Calculated properties

Calculations on C36 Laves phase ScFe2 with r²SCAN yield a formation energy of -0.16 eV per atom. Calculations on La2Au3Ga4Ge in P-4m2 with r²SCAN yield a quadrupole coupling size (Ge) of 62.9 MHz and a highest NQR line (Ge) of 10.5 MHz. Calculations on Ba3Au2Si4 in C2/m, #12 with r²SCAN yield a unscreened plasma energy of free electrons of 3.00 eV, a least unscreened plasma energy over polarisations of 1.46 eV, a lowest plasmon of 11.20 eV, a sunlight absorbed by an opaque piece of 57 %, a daylight through a 10 nm film of 48 % and a width of hyperbolic range of 0.00 eV. Calculations on Rb2AuBr in Cmcm, #63 with r²SCAN+rVV10 yield an energy above hull of 18 meV/atom, a cohesive energy of 2.84 eV/atom, a density of 4.93 g/cm³ and a formation energy with spin-orbit coupling of -1.080 eV/atom.